First-principles data

tetragonal BiOI
functional: r2SCAN+rVV10
5p orbital population per I atom (occupied states): 5.3
mean energy of the filled iodine 5p states measured from the valence band edge: -1.24 eV

Zn3In2O6 (space group R3m)
functional: r2SCAN
2p orbital population per O atom (occupied states): 5.1
mean energy of the filled oxygen 2p states measured from the valence band edge: -2.62 eV

Rb3BrCl2 (space group Immm)
functional: r2SCAN+rVV10
average volume per atom: 36.8 Å^3/atom

BaIr2O6 (space group P-31m)
functional: HSE06
largest unsigned sphere-projected magnetic moment among iridium sites: 0.72 μB

Mg2Ag3Ga2 (space group C2/m)
functional: r2SCAN
ε′(633 nm): -4.4
imaginary dielectric function ε_2(633 nm): 23

LaZnAl (space group Imm2)
functional: r2SCAN
formation enthalpy: -0.48 eV/atom

Ru4Zn2SnGe (space group P4/mmm)
functional: r2SCAN
magnetic moment per atom: 0.13 μB/atom

Mg4Ag4Zn3 (space group I4/mmm)
functional: r2SCAN
N_4d(E_F) of Ag in states/(eV·Ag atom): 0.026
N_3d(E_F) of Zn in states/(eV·Zn atom): 0.004